Within r²SCAN ΔSCF on r²SCAN+rVV10 geometries, an O atom (in C4H10AlO4; bonded to C and O; accepting an H bond from O) of the adsorbed product of the step O-AlMe(OiPr)* + O3 → O-Al(OiPr)(OOOMe)* (earlier: AlMe2(OiPr) monomer binds at O-H and loses Me as CH4) on OH-terminated α-cristobalite SiO2(101) bearing 4.9 single Si–OH groups per square nanometer (coverage 0.61 per nm²) (remark: not checked against measurements; the product may have lower forms) is found to have an O 1s core-level shift in the initial-state approximation (referenced to O bonded to O in gas-phase O3) of -0.24 eV.
A surface O atom (bonded to H and 3 La, and to Hf of the adsorbate; donating an H bond to N; 0.1 Å below the adsorbate-free surface's top heavy atom) beside the adsorbed product of the step O-H* + Hf(NMe2)4 → O-Hf(NMe2)3* + HNMe2 on hydroxylated hexagonal La2O3(0001) (10.0 OH/nm²) (coverage 0.83 per nm²) was studied in r²SCAN ΔSCF on r²SCAN+rVV10 geometries (remark: its lab check passed, but had no case like this; one of several forms of this termination; the surface is metastable, as it has a lower form; the substrate's O line converged slowly; the product may have lower forms), where its initial-state O 1s chemical shift referenced to the substrate signal equals 1.02 eV.
Within PBEsol ΔSCF on HSE06 geometries, an O atom (bonded to 2 Si at 1.62 Å with an angle of 149°; 1.6 Å from the defect's centre; 1.8 Å into the amorphous SiO2 from the interface) at a Si dangling bond (backed by two O and one Si) (charge 0; spin moment 1 μB; 1.4 Å into the amorphous SiO2 from the interface) in a stack of Si(110)–SiO2 interface (remark: atoms' shifts narrowly missed their lab check; one small model of the interface) is found to have a ΔEB^initial(O 1s) vs. the same atom without the defect of 0.19 eV and an O 1s chemical shift due to final-state effects, relative to the same atom in the defect-free system of -0.29 eV.
An O atom (in C5HF6O2; bonded to C, and to Hf of the surface; one of 2 alike) of reacted hexafluoroacetylacetone (enol) (split into C5HF6O2 (on Hf) and H (on O)) on bare (-111) surface of monoclinic HfO2 (coverage 0.76 per nm²) was studied in r²SCAN ΔSCF on r²SCAN+rVV10 geometries (remark: its lab check passed, but had no case like this; other products may be lower), where its initial-state O 1s chemical shift referenced to the substrate signal equals 1.21 eV.
Within r²SCAN ΔSCF on r²SCAN+rVV10 geometries, an O atom (in HO2; bonded to O, and to 2 Zr of the surface; accepting an H bond from O) of reacted H2O2 (split into HO2 (on Zr) and H (on O)) on hydroxylated monoclinic ZrO2(-111) surface (4.5 bridging OH/nm²) (coverage 0.75 per nm²) (remark: its lab check passed, but had no case like this; other products may be lower) is found to have an initial-state O 1s chemical shift referenced to the substrate signal of 1.69 eV.
Within r²SCAN ΔSCF on r²SCAN+rVV10 geometries, an O atom (in C2H6AlO3; bonded to 2 O) of the adsorbed product of the step O-AlMe2* + O3 → O-AlMe(OOOMe)* (earlier: AlMe3 monomer binds at O-H and loses Me as CH4) on hydroxylated α-Al2O3(0001), with 15.3 bridging OH per nm² (coverage 0.73 per nm²) (remark: its lab check passed, but had no case like this; the product may have lower forms) is found to have an initial-state O 1s chemical shift referenced to the substrate signal of 4.07 eV.